First-principles data

| Compound | Space group | System | Theory | Remark | Total magnetic moment per cell [μ_B] | Largest local magnetic moment (spin contribution) [μ_B] |
|---|---|---|---|---|---|---|
| Sr2GeO4 (strontium orthogermanate) | Fddd | In on the Ge site, site fraction 1/4 | vdW-DF2 | - | 1 | 0.129 |
| CdN2Si | I-42d | B on the Si site, site fraction 1/8 | DFT (PBEsol) | doubtful: the moment doesn't fit the electron count, so bands are partly filled on this k-mesh | 0.679 | 0.066 |
| Ga7As5Sb2 | Imm2 | neutral As vacancy (site 1 of 3), 28-atom cell | DFT (LDA) | doubtful | 0.232 | 0.057 |
| AsBrHg3S4 | P6_3mc | Tl on the Hg site, site fraction 1/12 | vdW-DF-C09 | doubtful | 0.332 | 0.089 |
| La2N6P2Sr | P-1 | neutral missing P atom, 33-atom simulation cell | DFT (PBEsol) | - | 1 | 0.172 |
| ordered In0.2Al0.8As0.8Sb0.2 | R3m | neutral interstitial Cu, 40-atom simulation cell | DFT (r2SCAN) | doubtful: the moment doesn't fit the electron count, so bands are partly filled on this k-mesh | 0.557 | 0.093 |
| BaCoH6Na | F-43m | Y on the Ba site, site fraction 1/4 | DFT (PBEsol) | doubtful: the moment doesn't fit the electron count, so bands are partly filled on this k-mesh | 0.552 | 0.081 |
| rhombohedral BiFeO3 | R3c | Co substituting for Fe, 1 in 6 | B3LYP | - | 1 | 4.033 |
| Ba2Nb2O7 | P2_1 | Na on the Ba site (12-fold site), site fraction 1/8 | DFT (PBEsol) | doubtful: it relaxed to a cell whose proportions differ from the given one's by over 8% | 0.332 | 0.041 |
| TiSi2C3 | Cm | neutral C vacancy (site 4 of 6), 48-atom cell | DFT (r2SCAN) | - | 2 | 0.426 |
| HgS2SeZn2 | P3m1 | Tl on the Hg site, site fraction 1/4 | DFT (PBEsol) | doubtful: the moment doesn't fit the electron count, so bands are partly filled on this k-mesh | 0.556 | 0.087 |
| Fr2PtCl6 | Fm-3m | Se substituting for Cl, 1 in 24 | DFT (PBEsol) | - | 1 | 0.488 |